Calculated properties

Q: What does PBEsol ΔSCF on r2SCAN+rVV10 geometries give for an F atom (in F4Mo; bonded to Mo; F-Mo 1.86 Å) of reacted MoF6 (split into F4Mo (on Hf and O) and 2 × F (on Hf)) on clean (001) face of HfO2 in the monoclinic phase (at a coverage of 0.95/nm²) (remark: its lab check passed, but had no case like this; the surface is metastable, as it has a lower form; other products may be lower)?
A: The core-level F 1s binding energy (from the vacuum level of the adsorbate-free surface, calibrated to one measured line) is 690.68 eV.

Q: What does HSE06 ΔSCF on r2SCAN+rVV10 geometries give for an F atom (bonded to 3 La of the surface) of reacted ClF3 (split into ClF (on La) and 2 × F (on La)) on pristine (0001) facet of hexagonal-phase La2O3 (at a coverage of 0.83/nm²) (remark: its lab check passed, but had no case like this; other products may be lower; a little less sure, as it converged slowly)?
A: The core-level F 1s binding energy (from the vacuum level of the adsorbate-free surface, calibrated to one measured line) is 688.03 eV.

Q: What does r2SCAN ΔSCF on r2SCAN+rVV10 geometries give for a surface F atom (bonded to Al, and to Ti of the adsorbate; 0.2 Å below the adsorbate-free surface's top heavy atom; one of 2 alike) beside intact adsorbed TiCl4 on F-covered AlN(0001) (3 F per 4 topmost Al) (at a coverage of 1.00/nm²) (remark: its lab check passed, but had no case like this; the slab has an unscreened polarization field; the slab's own field lowers the top's lines by roughly 0.55 eV against the substrate's; a bond of the surface opens)?
A: The core-level F 1s binding energy (from the vacuum level of the adsorbate-free surface, calibrated to one measured line) is 692.25 eV.

Task: estimate the HSE06 ΔSCF on r2SCAN+rVV10 geometries result for an F atom (in F4Mo; bonded to Mo, and to Ga of the surface) of the adsorbed product of the step O-H* + O-MoF5* → (O)2MoF4* + HF (earlier: MoF6 binds at O-H and loses F as HF) on amorphous InGaZnO4 with 6.9 OH per nm² (coverage 0.86 per nm²) (remark: its lab check passed, but had no case like this; one small patch, and a learned potential made the glass; the surface is metastable, as it has a lower form; the product may have lower forms).
Answer: core-level F 1s binding energy (from the vacuum level of the adsorbate-free surface, calibrated to one measured line) 690.41 eV